Computed values

[HISS] Mo₂Si₃C₅ (space group No. 160), -1.5% axial strain in the [0001] direction: density of states within about 0.2 eV of the Fermi energy = 0.211 states/eV per atom, strain-induced change in total energy = 3.687 meV atom⁻¹, tension-positive uniaxial stress = -7.103 GPa
[DFT (PBEsol)] PtGa (space group No. 194), in the PtSn lattice: density of states within about 0.2 eV of the Fermi energy = 0.336 states/eV per atom, Fermi velocity averaged over the Fermi surface = 7.838 10⁵ m/s, direction-averaged ωp = 5.954 eV, Drude plasma frequency for light polarized in the basal plane = 6.500 eV, ωp ∥ c = 4.674 eV, mean ρ0 × λ over crystal directions = 13.13 10⁻¹⁶ Ω m²
[hybrid DFT (HSE06)] MoS3 (space group Imma), +2% biaxial strain in the (001) plane: density of states within about 0.2 eV of the Fermi energy = 0.494 states/eV per atom, strain-induced change in total energy = 9.197 meV atom⁻¹, avg. in-plane stress (+ = tension) = 4.050 GPa
[r2SCAN+SOC] LaY₂NO₂ (space group No. 164), in the LaSc₂NO₂ lattice (remark: doubtful: the average over energy may be far from the value at the Fermi level itself, and can even change the other way): density of states within about 0.2 eV of the Fermi energy = 0.212 states/eV per atom